DFT results

crystal, system, method, remark, result
"Ga-substituted h-BN monolayer with an adjacent V_N, Ga on the B sublattice, free-standing", -, rev-vdW-DF2, -, most stable charge state for E_F at midgap 0.00 e
RhCl(CO)2* → Rh(CO)2* + Cl* on Rh(111) precovered with 9.9 O/nm², cell cross-section 1.01 nm^2, harmonic transition-state theory on optB88-vdW//rev-vdW-DF2, "the same calculation in rev-vdW-DF2 missed its lab check on clean surfaces' barriers; the layer rearranges into a higher form than its reference, and a lower one may exist; the search may have missed a lower arrangement of the layer", "log10(k_f/s⁻¹) at 200 °C 5.6; log10(k_f/s⁻¹) at 300 °C 6.9; log10(k_f/s⁻¹) at 400 °C 7.8; log10 of the reverse rate coefficient in s⁻¹ per surface site at 300 °C, for unit coverages of the reacting species 10.9; base-10 logarithm of the reaction probability per incident gas molecule at 300 °C, if not blocked by the layer 0.0"
c-BAs, "Mo_{B}, q = -1", r2SCAN + T-matrix, not checked against measurements, ν_res for phonon scattering 3.1 THz
gaseous RuMe3, name: trimethylruthenium, ωB97M-V without VV10//ωB97X-D3(BJ), -, dipole moment 1.09 D
β-Si3N4(0001) with surface densities of 6.0 nm⁻² for NH2 and 6.0 nm⁻² for NH, "band of the symmetric N-H stretch of weakly hydrogen-bonded NH2 bonded to Si (4 modes per cell) at the reacting site after the step N-H* + MoF6 → N-MoF5* + HF, supercell cross-section 1.5 nm²", r2SCAN+rVV10, such values missed their lab check in r2SCAN+rVV10; the product may have lower forms, "harmonic vibrational frequency of the band's lowest mode 3472 cm-1; ω_harm (highest mode of the band) 3542 cm-1; ω_harm for an E-field along the surface normal 3497 cm-1; IR frequency in the harmonic approximation, with the E-field along the surface 3524 cm-1"
"isolated Na atom on suspended single-layer h-BN containing a V_B, strained 2% biaxially in tension", -, HSE06+rVV10 on r2SCAN+rVV10 geometries, the same calculation in r2SCAN+rVV10 missed its lab check, "binding energy at the global-minimum site with respect to the free atom, positive if bound 3.97 eV; E_TS (through-sheet penetration, free atom = 0) -1.00 eV; most favourable site energy, adatom on the perfect sheet taken as zero -3.83 eV; energy at the top of the pass-through path measured from the adatom state on the pristine monolayer -0.86 eV"
amorphous In-Ga-Zn-O (In:Ga:Zn = 1:3:2), "Zn atom (bonded to 4 O; 3.72 Å from the defect) at an O vacancy (charge +2; the missing O was bonded to 1 In, 1 Ga and 1 Zn; nearest metals Zn at 2.4 Å, In at 2.9 Å, Ga at 3.2 Å, Ga at 3.3 Å and Ga at 3.4 Å)", DFT-r2SCAN, "such values missed their lab check; a learned potential made the glass; the sign means little, as η is near 1", zinc-67 quadrupolar coupling C_Q -12.5 MHz; EFG asymmetry parameter η 0.90
transition state of the gas-phase reaction Hf(CH3O)3Cp + SiH3OH → Hf(OSiH3)(CH3O)2Cp + CH3OH, "singlet path; second reactant: a molecular model of a lone silanol, in its smallest model; surface modeled: silica", ωB97X-D3(BJ), -, r(Hf–O) for the bond being broken 2.15 angstrom; Mayer bond order of the breaking Hf–O bond 0.59; r(H–O) for the bond being broken 1.17 angstrom; Mayer bond order of the breaking H–O bond 0.49; distance between the Hf and O atoms of the bond being made 2.28 angstrom; MBO of the forming Hf–O bond 0.45
aqueous-phase [Ru(C2H4NO2)(H2O)4]2+, "octahedral, doublet, ligand bound by 1 O on N and 1 carbonyl O, protonated at amide N; ligand, in any protonation state: acetohydroxamate", B3LYP-D4/C-PCM with no outer waters, -, highest vibrational wavenumber in the harmonic approximation 3793 cm-1
excess oxygen atom in a-Ta36Si14N50, "in one cell, at the highest saddle of the easiest endless path, with nearby atoms Si 1.80, Si 1.86, Ta 2.11, Ta 2.17 Å away, without zero-point energy", DFT-r2SCAN, not checked against measurements; for H in metallic glasses such barriers are mostly above the measured ones; a learned potential made the glass, "permeation activation energy (per atom, referenced to gas-phase triplet O2) -1.39 eV; activation energy for diffusion Q_d 3.17 eV"
"model native oxide of Cu: Cu2O(100), bridging OH coverage 5.6 per nm²", "reaction RuCp2 → Ru(C5H5)* + C5H5* (RuCp2 = bis(cyclopentadienyl)ruthenium), 1.43 nm² supercell, gas pressure 10 Pa", transition-state theory on r2SCAN+rVV10, this method missed its lab check on sticking probabilities; with estimated vibrations, "log10 A (s⁻¹), reaction from the adsorbed state, 250 °C 12.8; log10(k/s⁻¹) from the adsorbed state at 250 °C -12.2"
isolated neutral C–Lu diatomic system, "lowest state found, E(AB) − E(A) − E(B)", scalar-relativistic LDA, not checked against measurements, interaction energy at a separation of 0.5 Å 643.6 eV; interaction energy at a separation of 0.6 Å 356.7 eV; interaction energy at a separation of 0.7 Å 203.5 eV; interaction energy at a separation of 0.8 Å 115.8 eV; interaction energy at a separation of 0.9 Å 65.54 eV; interaction energy at a separation of 1 Å 36.82 eV